PBEsol on HSE06 geometries gives Si<sub>i</sub>-In<sub>Si</sub> in diamond cubic silicon (space group Fd-3m) (charge 0, spin 1/2, about Cs symmetry, nucleus: Si with 3 Si at 2.34 to 2.35 Å and 1 In at 2.59 Å, 2.94 Å from the atom with the most spin) (remark: probably depends on the cell's size) a spin density integrated over the atom's Voronoi cell of 0.029 electrons.